When ZrMo5N6 (C2/m) (+3% biaxial strain in the (010) plane) is calculated with SCAN, the theoretical band gap is 0.00 eV.
When Sn2InTaO6 (P4/mmm) is calculated with mBJ, the electron effective mass m* is 0.32 m0.
We ran GGA-PBE on ordered Hf0.25Zr0.75S2 (P1) (-2.4% uniaxial strain along [100], other dimensions held) and found that its theoretical E_g^dir is 0.908 eV.
When Pb2SbVO6 (Amm2) (+2% uniaxial strain along [010], other dimensions held) is calculated with LAK (remark: doubtful: the cells may be in different spin or electronic states, so their differences needn't come from the stated change), the magnetic moment is 0.15 μB/atom.